We ran a search for surface states (r²SCAN) on CdAsP (Pna21) (remark: may differ on a face or cut of like energy) and found that its computed reach of empty surface states into the gap is 0.00 eV, its computed reach of filled surface states into the gap is 0.00 eV and its computed part of the gap that surface states fill is 0.00 eV.
We ran a search for surface states (r²SCAN) on CdGaSbTe (Pmn21) and found that its computed reach of empty surface states into the gap is 0.00 eV, its computed reach of filled surface states into the gap is 0.01 eV and its computed part of the gap that surface states fill is 0.01 eV.